compound & system & method & Hirshfeld spin population on the 2-butyne ligand & Hirshfeld spin population of the CO ligand \\
\hline
gaseous RhCp(C2Me2)(CO)⁺ & doublet, cation of: (2-butyne)(carbonyl)(cyclopentadienyl)rhodium & ωB97X-D3(BJ) & 0.09 & 0.04 \\